amorphous SrTiO3 network, reaction Sr-O + H2O → Sr-OH + H-O of one molecule with one Sr-O bond, at one 2.59 Å bond picked as typical, with the attacked Sr bonded to 7 O, and the leaving O to 1 Ti and 3 Sr at angles of 106°, 110° and 118° to the bond by PBE0-D3(BJ) on r2SCAN+rVV10 geometries (remark: a learned potential made the glass; the attacked bond doesn't fully break) → computed Γ-point band gap of the cell at the transition state 5.38 eV, computed cell bandgap at the Γ point after the reaction 5.24 eV
fluorosilicate glass (SiOF) with 7 atomic percent fluorine (model composition Si36F8O68), reaction Si-O + H2O → Si-OH + H-O of one molecule with one Si-O bond, at one 1.62 Å bond picked for a low transition state, with the attacked Si bonded to 1 F and 3 O, and the leaving O to 2 Si at an angle of 135° to the bond by PBE0-D3(BJ) on r2SCAN+rVV10 geometries (remark: the glass is a bond-switching model) → computed supercell bandgap at the Γ point prior to insertion of the molecule 8.41 eV, computed band gap E_g of the simulation cell (Γ point, pre-reactive complex) 7.55 eV, computed Γ-point band gap of the cell at the transition state 8.35 eV, computed cell bandgap at the Γ point after the reaction 8.38 eV
amorphous SiO2 of low density, reaction Si-O + HF → Si-F + H-O of one molecule with one Si-O bond, at one 1.63 Å bond picked for a low product, with the attacked Si bonded to 4 O, and the leaving O to 2 Si at an angle of 160° to the bond by PBE0-D3(BJ) on r2SCAN+rVV10 geometries (remark: the glass is a bond-switching model) → computed supercell bandgap at the Γ point prior to insertion of the molecule 8.24 eV, computed band gap E_g of the simulation cell (Γ point, pre-reactive complex) 8.26 eV, computed Γ-point band gap of the cell at the transition state 8.10 eV, computed cell bandgap at the Γ point after the reaction 8.20 eV
a-C:H (36 at.% H, C96H54), reaction C=C + H2O → C(OH)-CH of one molecule with one C=C bond, at one 1.33 Å bond picked as typical, with the attacked C bonded to 3 C, and the double bond's other C to 3 C at angles of 108° and 125° to the bond by PBE0-D3(BJ) on r2SCAN+rVV10 geometries (remark: the glass is a bond-switching model) → computed supercell bandgap at the Γ point prior to insertion of the molecule 4.30 eV, computed band gap E_g of the simulation cell (Γ point, pre-reactive complex) 4.31 eV, computed cell bandgap at the Γ point after the reaction 4.26 eV
amorphous organosilicate dielectric (SiCOH) averaging 0.67 methyl groups per silicon atom (simulated as Si27C18O45H54), reaction Si-O + HF → Si-F + H-O of one molecule with one Si-O bond, at one 1.63 Å bond picked as typical, with the attacked Si bonded to 3 O and 1 C, and the leaving O to 2 Si at an angle of 148° to the bond by r2SCAN+rVV10 (remark: the glass is a bond-switching model; the highest of 2 saddles) → computed Γ-point band gap of the cell at the transition state 6.08 eV
amorphous TiO2 network, reaction Ti-O + HF → Ti-F + H-O of one molecule with one Ti-O bond, at one 1.78 Å bond picked for a low transition state, with the attacked Ti bonded to 5 O, and the leaving O to 2 Ti at an angle of 131° to the bond by r2SCAN+rVV10 (remark: a learned potential made the glass; the attacked bond doesn't fully break) → computed Γ-point band gap of the cell at the transition state 2.99 eV, computed cell bandgap at the Γ point after the reaction 2.93 eV
a-SiOCN containing 11 at.% H (Si40O40N18C10H14 cell), reaction Si-N + HF → Si-F + H-N of one molecule with one Si-N bond, at one 1.72 Å bond picked as typical, with the attacked Si bonded to 2 O and 2 N, and the leaving N to 3 Si at angles of 118° and 118° to the bond by PBE0-D3(BJ) on r2SCAN+rVV10 geometries (remark: the glass is a bond-switching model) → computed supercell bandgap at the Γ point prior to insertion of the molecule 6.04 eV, computed band gap E_g of the simulation cell (Γ point, pre-reactive complex) 6.03 eV
amorphous Ta2O5 network, reaction Ta-O + H2O → Ta-OH + H-O of one molecule with one Ta-O bond, at one 2.05 Å bond picked as typical, with the attacked Ta bonded to 6 O, and the leaving O to 3 Ta at angles of 108° and 124° to the bond by r2SCAN+rVV10 (remark: a learned potential made the glass) → computed supercell bandgap at the Γ point prior to insertion of the molecule 3.69 eV, computed band gap E_g of the simulation cell (Γ point, pre-reactive complex) 3.62 eV
amorphous Si2N2O network, reaction Si-O + HBr → Si-Br + H-O of one molecule with one Si-O bond, at one 1.64 Å bond picked as typical, with the attacked Si bonded to 1 O and 3 N, and the leaving O to 2 Si at an angle of 126° to the bond by PBE0-D3(BJ) on r2SCAN+rVV10 geometries (remark: a learned potential made the glass) → computed supercell bandgap at the Γ point prior to insertion of the molecule 5.91 eV, computed band gap E_g of the simulation cell (Γ point, pre-reactive complex) 5.89 eV, computed cell bandgap at the Γ point after the reaction 5.98 eV
amorphous HfSiO4 network, reaction Si-O + H2O → Si-OH + H-O of one molecule with one Si-O bond, at one 1.62 Å bond picked as typical, with the attacked Si bonded to 4 O, and the leaving O to 2 Si at an angle of 133° to the bond by PBE0-D3(BJ) on r2SCAN+rVV10 geometries (remark: a learned potential made the glass) → computed supercell bandgap at the Γ point prior to insertion of the molecule 6.57 eV, computed band gap E_g of the simulation cell (Γ point, pre-reactive complex) 6.04 eV, computed Γ-point band gap of the cell at the transition state 6.41 eV, computed cell bandgap at the Γ point after the reaction 6.55 eV
a-SiC:H (42 at.% H, Si40C44H60), reaction Si-Si + H2 → Si-H + H-Si of one molecule with one Si-Si bond, at one 2.49 Å bond picked for a low product, with the attacked Si bonded to 3 C and 1 Si, and the leaving Si to 1 H, 2 C and 1 Si at angles of 96°, 107° and 119° to the bond by PBE0-D3(BJ) on r2SCAN+rVV10 geometries (remark: the glass is a bond-switching model) → computed supercell bandgap at the Γ point prior to insertion of the molecule 4.47 eV, computed band gap E_g of the simulation cell (Γ point, pre-reactive complex) 4.44 eV, computed Γ-point band gap of the cell at the transition state 4.18 eV, computed cell bandgap at the Γ point after the reaction 4.58 eV
P-doped silica glass (PSG, atomic P/Si = 1/8, Si32P4O74 supercell), reaction Si-O + HBr → Si-Br + H-O of one molecule with one Si-O bond, at one 1.63 Å bond picked for a low transition state, with the attacked Si bonded to 4 O, and the leaving O to 2 Si at an angle of 126° to the bond by PBE0-D3(BJ) on r2SCAN+rVV10 geometries (remark: the glass is a bond-switching model) → computed supercell bandgap at the Γ point prior to insertion of the molecule 7.93 eV, computed band gap E_g of the simulation cell (Γ point, pre-reactive complex) 6.65 eV
amorphous SiCN:H dielectric whose H atomic fraction is 39% (represented by Si36N22C28H54), reaction Si-CH3 + H2O → Si-OH + CH4 of one molecule with one Si-CH3 bond, at one 1.85 Å bond picked for a low product, with the attacked Si bonded to 2 N and 2 C, and the leaving C to 3 H and 1 Si at angles of 108°, 110° and 114° to the bond by PBE0-D3(BJ) on r2SCAN+rVV10 geometries (remark: the glass is a bond-switching model) → computed supercell bandgap at the Γ point prior to insertion of the molecule 5.67 eV, computed band gap E_g of the simulation cell (Γ point, pre-reactive complex) 5.70 eV, computed Γ-point band gap of the cell at the transition state 5.56 eV, computed cell bandgap at the Γ point after the reaction 5.67 eV
amorphous MgSiO3, reaction Mg-O + HF → Mg-F + H-O of one molecule with one Mg-O bond, at one 2.02 Å bond picked for a low product, with the attacked Mg bonded to 5 O, and the leaving O to 1 Si and 2 Mg at angles of 91° and 137° to the bond by PBE0-D3(BJ) on r2SCAN+rVV10 geometries (remark: a learned potential made the glass) → computed supercell bandgap at the Γ point prior to insertion of the molecule 5.90 eV, computed band gap E_g of the simulation cell (Γ point, pre-reactive complex) 5.74 eV, computed cell bandgap at the Γ point after the reaction 6.46 eV
a-SiBCN containing 8 at.% H (Si28B24N54C8H10 cell), reaction B-C + H2 → B-H + H-C of one molecule with one B-C bond, at one 1.64 Å bond picked for a low transition state, with the attacked B bonded to 1 N and 2 C, and the leaving C to 2 B and 2 Si at angles of 91°, 117° and 121° to the bond by PBE0-D3(BJ) on r2SCAN+rVV10 geometries (remark: the glass is a bond-switching model; this glass's gap and easiest reactions may be those of defects) → computed supercell bandgap at the Γ point prior to insertion of the molecule 3.82 eV, computed band gap E_g of the simulation cell (Γ point, pre-reactive complex) 3.82 eV, computed Γ-point band gap of the cell at the transition state 3.81 eV, computed cell bandgap at the Γ point after the reaction 3.75 eV
amorphous Y2Si2O7 network, reaction Y-O + HF → Y-F + H-O of one molecule with one Y-O bond, at one 2.44 Å bond picked as typical, with the attacked Y bonded to 7 O, and the leaving O to 1 Si and 2 Y at angles of 102° and 136° to the bond by r2SCAN+rVV10 (remark: a learned potential made the glass; the molecule falls apart with no barrier) → computed cell bandgap at the Γ point after the reaction 4.69 eV